[HSE06] La6In2Au10Ag3Ga9 in No. 5, close pair (remark: doubtful: it includes the strain energy of another functional's geometry): interaction energy of the pair (negative for attraction) = 0.159 eV
[HSEsol] Ti4AgZn, slab cut parallel to the (110) plane, about 8 Å thick, with Au for the outermost Ag: net moment = 0.43 μB/atom
[r2SCAN+D3(BJ)-ATM] AuSn2 in No. 15, Al_Sn, 1 in 16: density of states within about 0.4 eV of the Fermi level = 0.399 states/eV per atom
[PBEsol] Zr2TiC2 in No. 12, neutral V_C (next to 1 Ti and 5 Zr), 30-atom cell, from the pure elements: defect formation energy = 2.20 eV